Relaxed structures from a DFT study of interstitial H at the Σ9 (221)[1-10] symmetric tilt grain boundary in diamond-cubic Si

They can include metastable forms and reference structures, such as a clean host or a free molecule. Learned potentials proposed many of the starting structures, and made any amorphous part.

A periodic cell (HSi204, charge -1), relaxed in r2SCAN:
205
Lattice="11.549 0 0 0 11.549 0 0 0 31.0026" pbc="T T T"
Si 2.863 6.918 0.251
Si 6.712 6.917 0.252
Si 10.562 6.917 0.252
Si 0.939 5.608 0.672
Si 4.787 5.607 0.671
Si 8.636 5.607 0.671
Si 0.935 10.031 1.23
Si 4.785 10.033 1.233
Si 8.635 10.032 1.233
Si 2.86 8.773 1.641
Si 6.709 8.773 1.641
Si 10.56 8.772 1.642
Si 2.859 1.515 2.086
Si 6.71 1.513 2.086
Si 10.558 1.513 2.085
Si 0.934 0.309 2.687
Si 4.784 0.311 2.691
Si 8.634 0.309 2.692
Si 0.936 4.819 2.896
Si 4.785 4.818 2.895
Si 8.634 4.818 2.894
Si 2.86 3.525 3.323
Si 6.71 3.524 3.321
Si 10.56 3.525 3.318
Si 2.86 8.028 3.884
Si 6.709 8.029 3.884
Si 10.56 8.028 3.885
Si 0.936 6.726 4.304
Si 4.785 6.725 4.301
Si 8.634 6.726 4.3
Si 0.935 11.198 4.905
Si 4.783 11.202 4.91
Si 8.634 11.198 4.912
Si 2.86 9.918 5.296
Si 6.706 9.918 5.297
Si 10.56 9.918 5.298
Si 2.861 2.874 5.628
Si 6.71 2.871 5.624
Si 10.56 2.873 5.62
Si 0.935 1.615 6.177
Si 4.785 1.618 6.187
Si 8.637 1.618 6.183
Si 0.936 6.074 6.58
Si 4.784 6.073 6.576
Si 8.633 6.074 6.575
Si 2.86 4.778 7.022
Si 6.709 4.776 7.015
Si 10.558 4.777 7.012
Si 2.86 9.287 7.542
Si 6.705 9.287 7.543
Si 10.56 9.286 7.545
Si 0.938 8.003 7.947
Si 4.78 7.999 7.945
Si 8.631 8.008 7.934
Si 0.936 0.965 8.453
Si 4.786 0.972 8.468
Si 8.639 0.972 8.462
Si 2.861 11.22 8.901
Si 6.715 11.225 8.897
Si 10.562 11.219 8.905
Si 2.86 4.131 9.306
Si 6.711 4.13 9.296
Si 10.557 4.13 9.291
Si 0.934 2.868 9.836
Si 4.787 2.876 9.861
Si 8.635 2.875 9.856
Si 0.937 7.373 10.195
Si 4.776 7.369 10.194
Si 8.627 7.378 10.177
Si 2.852 6.083 10.609
Si 6.707 6.094 10.571
Si 10.551 6.1 10.561
Si 2.864 10.571 11.177
Si 6.723 10.579 11.17
Si 10.563 10.566 11.182
Si 0.942 9.265 11.605
Si 4.798 9.28 11.578
Si 8.638 9.266 11.592
Si 0.93 2.203 12.127
Si 4.79 2.222 12.164
Si 8.636 2.228 12.161
Si 2.862 0.931 12.581
Si 6.715 0.929 12.588
Si 10.554 0.925 12.588
Si 2.861 5.413 12.841
Si 6.71 5.435 12.789
Si 10.543 5.438 12.775
Si 0.897 4.209 13.344
Si 4.799 4.233 13.399
Si 8.632 4.236 13.397
Si 4.809 8.549 13.816
Si 8.635 8.518 13.833
Si 0.942 8.524 13.853
Si 2.895 7.297 14.225
Si 6.711 7.262 14.245
Si 10.564 7.26 14.235
Si 2.863 0.142 14.807
Si 6.718 0.143 14.816
Si 10.558 0.133 14.814
Si 0.937 10.383 15.236
Si 4.791 10.384 15.232
Si 8.636 10.367 15.232
Si 0.557 4.364 15.645
Si 4.865 4.588 15.749
Si 8.626 4.606 15.746
H 1.897 5.229 16.047
Si 6.728 5.927 16.177
Si 10.498 5.937 16.167
Si 3.217 6.145 16.224
Si 2.865 1.494 16.727
Si 6.716 1.492 16.742
Si 10.536 1.451 16.753
Si 8.637 2.755 17.145
Si 0.908 2.684 17.17
Si 4.787 2.749 17.155
Si 0.938 10.013 17.59
Si 4.791 10.013 17.591
Si 8.625 9.986 17.59
Si 2.864 11.216 18.191
Si 6.715 11.211 18.195
Si 10.543 11.178 18.206
Si 6.722 6.702 18.407
Si 10.58 6.7 18.402
Si 2.919 6.75 18.458
Si 0.953 8.002 18.816
Si 8.646 7.986 18.831
Si 4.829 8.031 18.867
Si 0.944 3.502 19.384
Si 4.796 3.493 19.394
Si 8.64 3.493 19.388
Si 2.873 4.798 19.8
Si 6.72 4.797 19.809
Si 10.566 4.796 19.805
Si 2.869 0.324 20.411
Si 6.722 0.323 20.415
Si 10.567 0.319 20.416
Si 0.943 1.605 20.792
Si 4.794 1.601 20.8
Si 8.644 1.604 20.799
Si 0.952 8.651 21.124
Si 8.65 8.651 21.132
Si 4.816 8.671 21.161
Si 2.874 9.91 21.692
Si 6.737 9.919 21.707
Si 10.575 9.905 21.691
Si 6.72 5.449 22.084
Si 2.872 5.451 22.079
Si 10.57 5.451 22.08
Si 0.946 6.746 22.514
Si 4.796 6.747 22.522
Si 8.644 6.746 22.518
Si 0.943 2.234 23.04
Si 4.794 2.233 23.046
Si 8.644 2.234 23.046
Si 2.869 3.518 23.44
Si 6.718 3.517 23.444
Si 10.568 3.518 23.441
Si 2.868 10.556 23.971
Si 6.727 10.561 23.982
Si 10.57 10.553 23.971
Si 0.943 0.304 24.405
Si 4.793 0.301 24.408
Si 8.649 0.306 24.413
Si 0.944 7.394 24.796
Si 4.793 7.394 24.8
Si 8.642 7.394 24.798
Si 2.867 8.649 25.357
Si 6.718 8.649 25.36
Si 10.567 8.647 25.359
Si 2.867 4.148 25.687
Si 6.716 4.147 25.689
Si 10.567 4.148 25.688
Si 0.942 5.43 26.074
Si 4.791 5.429 26.076
Si 8.641 5.429 26.075
Si 0.941 0.954 26.681
Si 4.791 0.953 26.683
Si 8.644 0.956 26.686
Si 2.866 2.257 27.099
Si 6.716 2.257 27.101
Si 10.568 2.26 27.103
Si 2.865 9.299 27.66
Si 6.715 9.299 27.662
Si 10.565 9.299 27.662
Si 0.94 10.593 28.085
Si 4.789 10.593 28.086
Si 8.639 10.593 28.086
Si 0.939 6.088 28.294
Si 4.789 6.086 28.295
Si 8.639 6.087 28.294
Si 2.864 7.29 28.897
Si 6.713 7.29 28.897
Si 10.564 7.29 28.898
Si 2.863 2.999 29.342
Si 6.713 2.999 29.343
Si 10.564 3.001 29.345
Si 0.939 4.261 29.752
Si 4.788 4.259 29.752
Si 8.638 4.26 29.751
Si 0.937 11.379 30.31
Si 4.786 11.38 30.311
Si 8.636 11.379 30.312
Si 2.861 1.143 30.732
Si 6.712 1.142 30.732
Si 10.561 1.142 30.732

A periodic cell (HSi204, charge -1), relaxed in r2SCAN:
205
Lattice="11.549 0 0 0 11.549 0 0 0 31.0026" pbc="T T T"
Si 2.895 6.921 0.267
Si 6.745 6.921 0.266
Si 10.595 6.921 0.266
Si 0.97 5.61 0.686
Si 4.82 5.61 0.687
Si 8.669 5.61 0.686
Si 0.969 10.036 1.248
Si 4.818 10.037 1.249
Si 8.667 10.037 1.247
Si 2.894 8.777 1.658
Si 6.743 8.776 1.657
Si 10.592 8.777 1.656
Si 2.893 1.519 2.101
Si 6.74 1.521 2.098
Si 10.592 1.518 2.1
Si 0.969 0.315 2.705
Si 4.818 0.316 2.706
Si 8.664 0.318 2.701
Si 0.969 4.822 2.91
Si 4.818 4.822 2.912
Si 8.668 4.822 2.911
Si 2.894 3.528 3.338
Si 6.743 3.529 3.337
Si 10.594 3.528 3.336
Si 2.894 8.033 3.901
Si 6.743 8.032 3.899
Si 10.592 8.033 3.898
Si 0.969 6.73 4.315
Si 4.818 6.73 4.319
Si 8.668 6.73 4.316
Si 0.969 11.205 4.924
Si 4.819 11.206 4.926
Si 8.663 11.209 4.919
Si 2.896 9.925 5.311
Si 6.743 9.922 5.311
Si 10.586 9.931 5.3
Si 2.896 2.875 5.642
Si 6.746 2.876 5.641
Si 10.596 2.875 5.64
Si 0.972 1.62 6.201
Si 4.823 1.621 6.205
Si 8.671 1.621 6.2
Si 0.97 6.08 6.59
Si 4.82 6.077 6.595
Si 8.671 6.078 6.592
Si 2.896 4.781 7.031
Si 6.747 4.781 7.03
Si 10.597 4.781 7.028
Si 10.582 9.305 7.542
Si 2.897 9.296 7.557
Si 6.744 9.29 7.557
Si 0.956 8.03 7.926
Si 4.819 8.006 7.958
Si 8.671 8.008 7.952
Si 0.978 0.971 8.482
Si 4.83 0.975 8.487
Si 8.675 0.974 8.48
Si 2.905 11.228 8.921
Si 6.754 11.222 8.915
Si 10.6 11.227 8.917
Si 2.901 4.128 9.312
Si 6.755 4.129 9.309
Si 10.601 4.13 9.307
Si 0.977 2.876 9.866
Si 4.831 2.883 9.876
Si 8.682 2.876 9.87
Si 0.95 7.41 10.167
Si 4.824 7.379 10.207
Si 8.679 7.366 10.195
Si 2.865 6.134 10.518
Si 6.747 6.093 10.58
Si 10.605 6.093 10.581
Si 6.775 10.546 11.184
Si 2.911 10.579 11.197
Si 10.605 10.572 11.193
Si 8.693 9.247 11.609
Si 0.985 9.277 11.61
Si 4.836 9.27 11.609
Si 0.99 2.219 12.162
Si 4.877 2.171 12.163
Si 8.688 2.233 12.173
Si 2.917 0.939 12.607
Si 6.79 0.896 12.591
Si 10.609 0.936 12.592
Si 2.577 5.621 12.737
Si 10.603 5.447 12.806
Si 6.832 5.459 12.805
H 3.889 4.742 12.943
Si 0.911 4.204 13.43
Si 8.704 4.236 13.418
Si 5.23 4.009 13.566
Si 4.841 8.521 13.847
Si 8.692 8.526 13.86
Si 0.972 8.56 13.863
Si 2.891 7.311 14.287
Si 6.765 7.27 14.272
Si 10.617 7.271 14.266
Si 6.761 0.138 14.824
Si 2.916 0.152 14.831
Si 10.6 0.166 14.825
Si 0.975 10.414 15.249
Si 4.835 10.376 15.243
Si 8.688 10.384 15.247
Si 0.974 4.61 15.77
Si 4.869 4.606 15.806
Si 8.692 4.615 15.764
Si 2.907 5.897 16.16
Si 6.778 5.928 16.196
Si 10.612 5.925 16.189
Si 6.761 1.497 16.741
Si 2.914 1.501 16.755
Si 10.604 1.503 16.753
Si 4.84 2.75 17.187
Si 0.985 2.754 17.159
Si 8.681 2.763 17.158
Si 0.985 10.02 17.601
Si 4.836 10.014 17.601
Si 8.686 10.015 17.603
Si 2.912 11.217 18.206
Si 6.761 11.219 18.202
Si 10.608 11.22 18.206
Si 2.916 6.702 18.392
Si 6.766 6.715 18.419
Si 10.613 6.713 18.413
Si 0.993 8.003 18.828
Si 4.834 8.003 18.833
Si 8.691 8.008 18.842
Si 0.984 3.501 19.4
Si 4.834 3.499 19.419
Si 8.682 3.502 19.401
Si 2.909 4.805 19.816
Si 6.76 4.806 19.824
Si 10.607 4.805 19.818
Si 2.908 0.327 20.425
Si 6.758 0.326 20.423
Si 10.606 0.328 20.425
Si 0.983 1.609 20.81
Si 4.833 1.605 20.821
Si 8.681 1.61 20.811
Si 0.985 8.655 21.136
Si 4.831 8.655 21.138
Si 8.684 8.658 21.143
Si 2.907 9.91 21.701
Si 6.756 9.91 21.7
Si 10.61 9.911 21.7
Si 2.905 5.456 22.092
Si 6.756 5.456 22.098
Si 10.605 5.455 22.093
Si 0.98 6.753 22.531
Si 4.829 6.753 22.532
Si 8.681 6.753 22.533
Si 0.98 2.239 23.057
Si 4.829 2.238 23.064
Si 8.678 2.239 23.058
Si 2.904 3.524 23.455
Si 6.754 3.523 23.458
Si 10.603 3.523 23.456
Si 2.903 10.558 23.983
Si 6.752 10.558 23.981
Si 10.604 10.559 23.981
Si 0.978 0.307 24.42
Si 4.827 0.305 24.424
Si 8.677 0.306 24.418
Si 0.976 7.4 24.811
Si 4.826 7.4 24.812
Si 8.677 7.4 24.813
Si 2.901 8.653 25.373
Si 6.751 8.653 25.372
Si 10.601 8.654 25.373
Si 2.9 4.153 25.701
Si 6.75 4.153 25.703
Si 10.6 4.152 25.702
Si 0.975 5.435 26.089
Si 4.825 5.435 26.089
Si 8.675 5.435 26.09
Si 0.975 0.957 26.696
Si 4.824 0.957 26.698
Si 8.674 0.957 26.695
Si 2.899 2.262 27.114
Si 6.749 2.261 27.114
Si 10.598 2.261 27.113
Si 2.898 9.304 27.676
Si 6.748 9.304 27.676
Si 10.598 9.305 27.676
Si 0.973 10.598 28.101
Si 4.822 10.597 28.102
Si 8.672 10.598 28.101
Si 0.972 6.093 28.308
Si 4.822 6.093 28.309
Si 8.672 6.093 28.309
Si 2.897 7.295 28.913
Si 6.747 7.295 28.912
Si 10.597 7.295 28.912
Si 2.896 3.004 29.357
Si 6.746 3.004 29.356
Si 10.595 3.003 29.357
Si 0.971 4.264 29.764
Si 4.821 4.265 29.765
Si 8.671 4.264 29.765
Si 0.97 11.384 30.327
Si 4.819 11.383 30.327
Si 8.668 11.384 30.326
Si 2.894 1.147 30.747
Si 6.743 1.148 30.745
Si 10.594 1.147 30.747

A periodic cell (HSi204, charge -1), relaxed in r2SCAN:
205
Lattice="11.549 0 0 0 11.549 0 0 0 31.0026" pbc="T T T"
Si 2.886 6.922 0.256
Si 6.736 6.926 0.265
Si 10.585 6.926 0.265
Si 0.961 5.614 0.683
Si 4.811 5.614 0.683
Si 8.66 5.616 0.685
Si 0.96 10.041 1.242
Si 4.809 10.04 1.241
Si 8.659 10.04 1.242
Si 2.885 8.777 1.637
Si 6.734 8.781 1.653
Si 10.584 8.781 1.653
Si 2.885 1.521 2.099
Si 6.736 1.52 2.098
Si 10.583 1.52 2.097
Si 0.96 0.318 2.701
Si 4.81 0.318 2.7
Si 8.659 0.316 2.701
Si 0.959 4.82 2.905
Si 4.81 4.82 2.905
Si 8.659 4.823 2.908
Si 2.885 3.529 3.335
Si 6.735 3.528 3.334
Si 10.583 3.528 3.333
Si 2.885 8.021 3.869
Si 6.734 8.033 3.894
Si 10.585 8.032 3.894
Si 0.959 6.727 4.308
Si 4.811 6.728 4.307
Si 8.66 6.73 4.313
Si 0.962 11.202 4.917
Si 4.809 11.203 4.917
Si 8.659 11.203 4.919
Si 2.885 9.908 5.271
Si 6.734 9.923 5.304
Si 10.586 9.923 5.303
Si 2.885 2.873 5.639
Si 6.736 2.871 5.636
Si 10.584 2.871 5.636
Si 0.961 1.618 6.196
Si 4.809 1.618 6.197
Si 8.66 1.616 6.195
Si 0.957 6.072 6.583
Si 4.813 6.072 6.583
Si 8.659 6.075 6.589
Si 2.885 4.779 7.026
Si 6.737 4.775 7.024
Si 10.584 4.775 7.024
Si 2.887 9.266 7.506
Si 6.734 9.287 7.546
Si 10.586 9.288 7.546
Si 0.959 8.002 7.94
Si 4.815 8.001 7.94
Si 8.66 8.012 7.943
Si 0.958 0.974 8.478
Si 4.813 0.973 8.479
Si 8.66 0.96 8.474
Si 2.886 11.204 8.819
Si 6.734 11.22 8.908
Si 10.588 11.22 8.909
Si 2.887 4.139 9.309
Si 6.745 4.115 9.302
Si 10.576 4.115 9.301
Si 0.965 2.882 9.862
Si 4.808 2.881 9.863
Si 8.66 2.859 9.861
Si 0.941 7.347 10.178
Si 4.833 7.35 10.178
Si 8.662 7.391 10.188
Si 2.888 6.109 10.579
Si 6.76 6.084 10.565
Si 10.563 6.083 10.565
Si 2.884 10.242 10.939
Si 6.737 10.594 11.188
Si 10.585 10.594 11.187
Si 0.91 9.213 11.592
Si 4.862 9.215 11.591
Si 8.662 9.287 11.604
H 2.886 0.017 11.905
Si 0.91 2.325 12.19
Si 4.866 2.326 12.19
Si 8.662 2.251 12.173
Si 6.739 0.955 12.599
Si 10.586 0.954 12.598
Si 2.886 5.466 12.803
Si 6.764 5.507 12.806
Si 10.559 5.505 12.806
Si 2.889 1.339 12.881
Si 0.934 4.315 13.413
Si 4.841 4.318 13.412
Si 8.661 4.271 13.411
Si 0.967 8.561 13.86
Si 4.807 8.561 13.86
Si 8.663 8.586 13.86
Si 2.887 7.297 14.259
Si 6.747 7.323 14.272
Si 10.577 7.322 14.272
Si 6.736 0.19 14.829
Si 10.588 0.19 14.83
Si 2.888 0.216 14.907
Si 0.963 10.43 15.24
Si 4.814 10.43 15.241
Si 8.662 10.436 15.247
Si 0.959 4.646 15.77
Si 4.815 4.647 15.769
Si 8.662 4.644 15.767
Si 2.887 5.954 16.184
Si 6.74 5.958 16.187
Si 10.583 5.957 16.187
Si 2.887 1.53 16.827
Si 6.736 1.53 16.756
Si 10.588 1.53 16.757
Si 0.957 2.794 17.17
Si 4.817 2.794 17.169
Si 8.662 2.789 17.16
Si 0.963 10.044 17.601
Si 4.812 10.044 17.601
Si 8.662 10.044 17.6
Si 2.887 11.229 18.24
Si 6.737 11.244 18.206
Si 10.587 11.244 18.206
Si 2.887 6.739 18.411
Si 6.739 6.739 18.413
Si 10.585 6.739 18.414
Si 0.962 8.032 18.836
Si 4.812 8.032 18.836
Si 8.662 8.034 18.839
Si 0.959 3.531 19.409
Si 4.814 3.531 19.409
Si 8.661 3.526 19.403
Si 2.887 4.831 19.82
Si 6.739 4.832 19.823
Si 10.583 4.832 19.823
Si 6.736 0.349 20.426
Si 10.586 0.35 20.426
Si 2.887 0.343 20.45
Si 0.961 1.631 20.814
Si 4.812 1.631 20.814
Si 8.661 1.631 20.811
Si 0.962 8.679 21.142
Si 4.812 8.679 21.142
Si 8.661 8.68 21.142
Si 2.887 9.926 21.717
Si 6.736 9.932 21.703
Si 10.586 9.933 21.703
Si 2.887 5.476 22.096
Si 6.738 5.476 22.098
Si 10.584 5.476 22.098
Si 0.961 6.773 22.532
Si 4.812 6.773 22.533
Si 8.661 6.775 22.534
Si 0.961 2.258 23.059
Si 4.812 2.258 23.059
Si 8.661 2.257 23.057
Si 2.887 3.541 23.456
Si 6.737 3.54 23.457
Si 10.585 3.54 23.457
Si 2.886 10.572 23.993
Si 6.736 10.575 23.984
Si 10.586 10.576 23.984
Si 0.962 0.324 24.421
Si 4.811 0.324 24.421
Si 8.661 0.324 24.419
Si 0.961 7.416 24.813
Si 4.811 7.416 24.813
Si 8.661 7.417 24.814
Si 2.886 8.666 25.379
Si 6.736 8.669 25.374
Si 10.586 8.669 25.374
Si 2.886 4.167 25.702
Si 6.737 4.166 25.702
Si 10.585 4.166 25.702
Si 0.96 5.448 26.087
Si 4.812 5.448 26.087
Si 8.661 5.45 26.089
Si 0.961 0.971 26.696
Si 4.811 0.971 26.696
Si 8.661 0.97 26.695
Si 2.886 2.274 27.113
Si 6.737 2.274 27.113
Si 10.585 2.274 27.113
Si 2.886 9.315 27.68
Si 6.736 9.316 27.677
Si 10.586 9.316 27.677
Si 0.961 10.61 28.1
Si 4.811 10.61 28.1
Si 8.661 10.61 28.099
Si 0.959 6.102 28.305
Si 4.812 6.102 28.305
Si 8.66 6.104 28.309
Si 2.886 7.3 28.907
Si 6.735 7.305 28.912
Si 10.585 7.305 28.912
Si 2.885 3.012 29.356
Si 6.736 3.012 29.356
Si 10.584 3.012 29.356
Si 0.96 4.272 29.76
Si 4.811 4.272 29.761
Si 8.66 4.274 29.763
Si 0.96 11.393 30.325
Si 4.811 11.393 30.325
Si 8.66 11.392 30.324
Si 2.885 1.155 30.745
Si 6.736 1.155 30.744
Si 10.584 1.155 30.744

A periodic cell (HSi204, charge -1), relaxed in r2SCAN:
205
Lattice="11.549 0 0 0 11.549 0 0 0 31.0026" pbc="T T T"
Si 2.885 6.936 0.254
Si 6.736 6.935 0.258
Si 10.587 6.936 0.254
Si 0.961 5.622 0.668
Si 4.809 5.628 0.674
Si 8.663 5.627 0.674
Si 0.961 10.052 1.241
Si 4.811 10.051 1.238
Si 8.659 10.051 1.238
Si 2.886 8.791 1.644
Si 6.735 8.79 1.647
Si 10.585 8.791 1.644
Si 2.887 1.533 2.093
Si 6.735 1.536 2.088
Si 10.585 1.533 2.093
Si 0.961 0.331 2.698
Si 4.812 0.331 2.694
Si 8.659 0.331 2.693
Si 0.961 4.834 2.886
Si 4.808 4.841 2.896
Si 8.663 4.842 2.896
Si 2.886 3.545 3.323
Si 10.585 3.545 3.323
Si 6.735 3.554 3.311
Si 2.886 8.049 3.885
Si 6.736 8.049 3.89
Si 10.585 8.05 3.885
Si 0.961 6.741 4.28
Si 4.81 6.747 4.306
Si 8.661 6.747 4.306
Si 0.962 11.223 4.918
Si 4.814 11.223 4.912
Si 8.658 11.223 4.912
Si 2.89 9.941 5.297
Si 6.736 9.94 5.302
Si 10.582 9.941 5.297
Si 2.888 2.894 5.625
Si 6.736 2.906 5.607
Si 10.583 2.893 5.626
Si 0.962 1.646 6.188
Si 4.823 1.651 6.17
Si 8.649 1.651 6.17
Si 0.961 6.079 6.544
Si 4.811 6.097 6.582
Si 8.661 6.097 6.582
Si 2.887 4.796 7.016
Si 6.737 4.799 7.016
Si 10.585 4.796 7.016
Si 2.888 9.311 7.542
Si 6.736 9.312 7.549
Si 10.585 9.31 7.542
Si 0.963 8.015 7.891
Si 4.812 8.029 7.941
Si 8.661 8.029 7.941
Si 4.829 1.01 8.445
Si 8.643 1.009 8.443
Si 0.962 0.997 8.467
Si 6.737 11.246 8.907
Si 2.904 11.264 8.873
Si 10.57 11.264 8.872
Si 2.887 4.154 9.303
Si 6.737 4.151 9.297
Si 10.586 4.154 9.303
Si 0.963 2.901 9.86
Si 4.813 2.899 9.857
Si 8.66 2.898 9.855
Si 0.963 7.363 10.114
Si 4.815 7.398 10.189
Si 8.661 7.399 10.19
Si 2.893 6.118 10.587
Si 6.738 6.114 10.579
Si 10.583 6.118 10.586
Si 2.939 10.636 11.138
Si 10.534 10.638 11.136
Si 0.961 9.427 11.174
Si 6.737 10.588 11.189
Si 4.814 9.28 11.608
Si 8.661 9.282 11.609
Si 0.964 2.241 12.165
Si 4.813 2.242 12.162
Si 8.664 2.242 12.162
Si 2.889 0.95 12.599
Si 6.738 0.947 12.597
Si 10.587 0.95 12.599
H 0.967 8.882 12.738
Si 6.738 5.449 12.799
Si 2.878 5.454 12.81
Si 10.599 5.454 12.808
Si 0.964 4.242 13.414
Si 4.811 4.247 13.404
Si 8.665 4.248 13.403
Si 4.818 8.538 13.856
Si 8.662 8.539 13.856
Si 2.943 7.228 14.333
Si 10.536 7.228 14.331
Si 6.741 7.271 14.26
Si 0.966 8.404 14.276
Si 2.899 0.145 14.823
Si 6.737 0.148 14.823
Si 10.576 0.145 14.823
Si 0.963 10.434 15.324
Si 4.816 10.386 15.251
Si 8.659 10.386 15.251
Si 0.965 4.6 15.773
Si 4.837 4.576 15.769
Si 8.642 4.575 15.769
Si 2.917 5.866 16.221
Si 6.74 5.916 16.184
Si 10.561 5.865 16.22
Si 2.893 1.488 16.753
Si 6.737 1.465 16.764
Si 10.583 1.488 16.754
Si 0.963 2.741 17.16
Si 4.825 2.732 17.166
Si 8.65 2.732 17.166
Si 4.811 10.003 17.606
Si 8.664 10.003 17.605
Si 0.963 10.043 17.655
Si 2.904 11.223 18.224
Si 6.737 11.191 18.215
Si 10.57 11.222 18.224
Si 2.89 6.7 18.424
Si 6.738 6.702 18.411
Si 10.585 6.7 18.423
Si 0.963 8 18.833
Si 4.813 7.995 18.839
Si 8.662 7.995 18.839
Si 0.963 3.492 19.401
Si 4.814 3.494 19.402
Si 8.661 3.494 19.402
Si 2.887 4.794 19.825
Si 6.737 4.798 19.819
Si 10.588 4.794 19.824
Si 2.896 0.331 20.439
Si 6.738 0.322 20.428
Si 10.579 0.331 20.438
Si 0.963 1.604 20.814
Si 4.819 1.61 20.82
Si 8.657 1.61 20.82
Si 0.963 8.654 21.137
Si 4.814 8.655 21.14
Si 8.662 8.655 21.14
Si 2.888 9.908 21.701
Si 6.737 9.908 21.704
Si 10.587 9.908 21.702
Si 2.888 5.452 22.097
Si 6.737 5.454 22.093
Si 10.587 5.452 22.096
Si 0.962 6.751 22.529
Si 4.812 6.751 22.529
Si 8.662 6.751 22.529
Si 0.963 2.24 23.058
Si 4.816 2.243 23.062
Si 8.659 2.243 23.062
Si 2.888 3.521 23.458
Si 6.737 3.527 23.46
Si 10.586 3.522 23.458
Si 2.887 10.56 23.98
Si 6.737 10.56 23.982
Si 10.587 10.56 23.98
Si 0.962 0.309 24.418
Si 4.812 0.309 24.419
Si 8.661 0.309 24.419
Si 0.963 7.404 24.807
Si 4.812 7.404 24.808
Si 8.662 7.403 24.808
Si 2.887 8.657 25.369
Si 6.737 8.656 25.371
Si 10.587 8.657 25.369
Si 2.887 4.157 25.7
Si 6.737 4.161 25.702
Si 10.587 4.157 25.7
Si 0.963 5.439 26.082
Si 4.811 5.44 26.085
Si 8.662 5.44 26.086
Si 0.962 0.964 26.692
Si 4.812 0.964 26.692
Si 8.661 0.964 26.692
Si 2.888 2.267 27.11
Si 6.737 2.268 27.11
Si 10.586 2.267 27.11
Si 2.887 9.313 27.669
Si 6.737 9.312 27.671
Si 10.586 9.313 27.67
Si 0.962 10.606 28.097
Si 4.811 10.606 28.096
Si 8.661 10.606 28.096
Si 0.962 6.103 28.297
Si 4.811 6.103 28.302
Si 8.662 6.103 28.302
Si 2.886 7.305 28.902
Si 6.736 7.304 28.905
Si 10.587 7.305 28.902
Si 2.887 3.014 29.349
Si 6.736 3.017 29.35
Si 10.585 3.014 29.349
Si 0.961 4.274 29.75
Si 4.811 4.275 29.758
Si 8.662 4.276 29.758
Si 0.962 11.396 30.32
Si 4.811 11.397 30.318
Si 8.661 11.397 30.318
Si 2.886 1.159 30.739
Si 6.736 1.16 30.736
Si 10.586 1.159 30.739
